HfZrO4 in Pc, Sc on Hf's site next to Sc on Hf's site, polar orthorhombic phase, Hf and Zr in alternate (001) planes, charge -1, spin 1/2, about C1 symmetry by r²SCAN on HSE06 geometries (remark: this charge is never the stable one) => total spin population on the Hf atoms 0.00 electrons, total spin population on the O atoms 1.04 electrons, total spin population on the Sc atoms -0.02 electrons, total spin population on the Zr atoms -0.02 electrons
HfO2 in Pca21, La on Hf's site, charge +1, spin 1, about C1 symmetry by r²SCAN on HSE06 geometries (remark: a lower, rearranged state exists; the defect's images may have set the spin's place; the electron may be partly the host's own) => total spin population on the Hf atoms -0.06 electrons, total spin population on the La atoms 0.05 electrons, total spin population on the O atoms 2.01 electrons